Within hybrid DFT (HSE06), cubic Sc$_{3}$Pb (Pm-3m) is found to have a formation energy of -0.28 eV per atom.

cubic ScZrGe$_{4}$ (F-43m) was studied in r2SCAN-L, where its formation energy equals 0.04 eV per atom.

Within DFT-PBEsol, orthorhombic PbTiO$_{3}$ (Imma) (remark: doubtful) is found to have a formation energy of -2.32 eV per atom. Experimentally, PbTiO3 (distorted CaTiO3 type, P4mm) has a formation enthalpy of -286.5 kcal/mol, or -2.485 eV/atom (298 K).

hexagonal YSc$_{2}$Al$_{6}$ (P6/mmm) was studied in DFT (LDA), where its formation energy equals -0.49 eV per atom.